Simulation summary

| Formula | Case | Functional | Remark | Result |
|---|---|---|---|---|
| amorphous HfO2 with 6.7 OH/nm² | reaction O-H* + Hf(NMe2)4 → O-Hf(NMe2)3* + HNMe2 (Hf(NMe2)4 = tetrakis(dimethylamido)hafnium), slab cell with a surface area of 1.19 nm² | r2SCAN+rVV10 | this method missed its lab check on barriers; a lower path may exist; one patch of a glass that a learned potential made | E_TS − E(separated reactants) -2.05 eV |
| hydrogenated amorphous carbon (a-C:H) with 36% H (modelled as C96H54) | reaction C=C + H2O → C(OH)-CH of one molecule with one C=C bond, at one 1.34 Å bond picked for a low transition state, with the attacked C bonded to 3 C, and the double bond's other C to 1 H and 2 C at angles of 116° and 128° to the bond | transition-state theory on r2SCAN+rVV10 | not checked against measurements; the glass is a bond-switching model; may be several orders of magnitude too high; no tunnelling or back reaction | log10 rate coefficient (s⁻¹, molecule already at the bond, 25 °C) -15.4; log10 of the reaction rate per bond in s⁻¹ at 25 °C, in equilibrium with the gas at 1 bar -17.0 |
| initially pristine TiN (100), with 8.4 N per nm² replaced by O | removal of one surface atom as Ti(g), A = 0.71 nm² per surface cell | r2SCAN+rVV10 | not checked against measurements; an upper bound | ΔE_removal at the most favorable site found, with any ligands drawn from the surface 6.13 eV |
| gaseous TiCpBr⁻ | quartet, anion of: bromo(cyclopentadienyl)titanium | B2GP-PLYP-D3(BJ)//ωB97X-D3(BJ) | the doublet is spin-contaminated, so the true gap may differ much; a ground state's spin is unsure | electronic energy of the doublet relative to the quartet 0.54 eV |
| a free-standing (001) film of 4 cation layers cut from monoclinic (P21/c) Hf0.5Zr0.5O2 | Hf and Zr in alternate planes, with 2 H2O taken up on each face per 27 Å² cell | PBEsol on r2SCAN+rVV10 geometries | not checked against measurements; sensitive to the arrangement of H | absolute electrostatic potential energy difference between the vacuum regions on either side of the slab 0.17 eV |
| bare RuAl(110) surface | surface Ru atom (bonded to 2 H, 6 Al and 4 Ru, and to B of the adsorbate; 0.3 Å above the adsorbate-free surface's top heavy atom) beside intact adsorbed B2H6, surface coverage 1.00 nm⁻² | RPBE ΔSCF on r2SCAN+rVV10 geometries | its lab check passed, but had no case like this; at best metastable, as a reacted form is lower | Ru 3d5/2 chemical shift referenced to the substrate's own Ru 3d5/2 line 0.44 eV |
| amorphous InGaZnO4 (cooled at 270 K/ps) | In atom (with a share of the trapped electrons; neighbours O at 2.12, 2.17, 2.24 and 2.29 Å; nearest metal Zn at 2.60 Å; 1.85 Å from the defect) at an O vacancy (charge 0; the missing O was bonded to 2 In, 1 Ga and 1 Zn; nearest metals Zn at 1.8 Å, In at 1.9 Å, In at 2.7 Å, Ga at 3.3 Å and Ga at 3.5 Å) | LAK on r2SCAN geometries | such values missed their lab check, which had only other elements; a learned potential made the glass; includes a lasting rearrangement of the glass | ¹¹⁵In quadrupolar coupling constant C_Q -358 MHz; asymmetry η_Q of the quadrupole coupling tensor 0.48 |
| amorphous In-Zn oxide (In:Zn = 1:2) | Zn atom (neighbours O at 1.93, 1.96 and 2.00 Å; nearest metal Zn at 2.86 Å; 1.95 Å from the defect) at an O vacancy holding one H (charge 0; as H on metal; the missing O was bonded to 1 In and 3 Zn; nearest metals In at 1.9 Å, Zn at 1.9 Å, In at 2.4 Å, In at 2.6 Å and Zn at 3.2 Å) | r2SCAN meta-GGA | a learned potential made the glass; it may ionize in a larger cell; this form is never the stable one in HSE06 | s contribution to the local spin moment in the PAW sphere 0.047 electrons; p-orbital spin population in the atom's PAW sphere 0.043 electrons; local d spin magnetization in the PAW sphere 0.001 electrons |